Computed values

Q: What does r2SCAN give for Zn2Si (P-3m1)?
A: The crystal density is 6.094 g/cc, the mean nearest-neighbor separation is 2.695 angstrom, the unit-cell edge length a is 2.695 angstrom, the length of lattice vector c is 6.879 angstrom and the avg. NN distance at the Si site (12 neighbors) is 2.735 angstrom.

Q: What does SevenNet-0 (machine-learned potential) give for Ir2ZnAl (P4/mmm)?
A: The C44 is 54.14 GPa, the Poisson's ratio (Voigt–Reuss–Hill average) is 0.431, the longitudinal wave speed cL in a polycrystal is 4.507 km s⁻¹, the transverse elastic wave velocity in the polycrystal is 1.566 km s⁻¹ and the Debye characteristic temperature from elastic data is 219.2 K.

Q: What does PET-OMat-S+D3(BJ) (machine-learned potential) give for Au2N2C2SO (Pm) (+3% biaxial strain in the (001) plane, other dimensions held)?
A: The min. optical phonon freq. at Γ (imag. as negative) is 59.66 cm-1.

Q: What does PBEsol+DMFT give for 2H-MoTe2 (P63/mmc) (+2% uniaxial strain along [11-20])?
A: The max. long-lived d moment (PM state) is 0.000 Bohr magnetons and the max. instantaneous d moment is 1.791 Bohr magnetons.

Q: What does r2SCAN+SOC give for monoclinic MoP2 (C2/m)?
A: The ΔHf is -0.5 eV atom⁻¹.

Task: estimate the LDA result for orthorhombic Cu2SiSe3 (Imm2).
Answer: ΔHf -0.2 eV atom⁻¹

Q: What does PBEsol give for monoclinic PtBa4 (P2/m)?
A: The ΔHf is -0.4 eV atom⁻¹.

Q: What does MACE-MPA-0+D3(BJ) (machine-learned potential) give for rhombohedral BeCd4Te5 (R3m) (remark: without LO-TO splitting)?
A: The top zone-centre optical mode is 469 cm-1.